Computed values

| Compound | Space group | System | Functional | Calculated minimum vertical band gap [eV] |
|---|---|---|---|---|
| ScCu3In2O6 | P-3m1 | - | LDA | 0.866 |
| HgB$_2$C$_8$N$_8$ | #164 | +3% isotropic strain within the (0001) plane | SCAN | 5.173 |
| BiSbOS2 | P4/nmm | - | rVV10 | 0.412 |
| LaAcK$_2$S$_4$ | #10 | - | AM05 | 2.725 |